BEEF-vdW, on RPBE's structures gives the (101) surface of VGa (space group P4/mmm) a COOH adsorption energy (BEEF-vdW) of -1.04 eV, a BEEF-vdW adsorption energy of COOH relative to that of HCOO of 1.07 eV and a HCOO adsorption energy (BEEF-vdW) of -2.11 eV.
BEEF-vdW, on RPBE's structures predicts that the (101) facet of FeB-type LaCu has a COOH adsorption energy (BEEF-vdW) of -1.96 eV, a BEEF-vdW adsorption energy of COOH relative to that of HCOO of 1.59 eV and a HCOO adsorption energy (BEEF-vdW) of -3.55 eV.
BEEF-vdW, on RPBE's structures predicts that the (01-15) facet of Li3Au2In3 (space group R3m, No. 160) has a COOH adsorption energy (BEEF-vdW) of -1.15 eV.
BEEF-vdW, on RPBE's structures predicts that the (101) surface of L10 MnGa (space group P4/mmm) has a COOH adsorption energy (BEEF-vdW) of -0.56 eV, a BEEF-vdW adsorption energy of COOH relative to that of HCOO of 1.02 eV and a HCOO adsorption energy (BEEF-vdW) of -1.58 eV.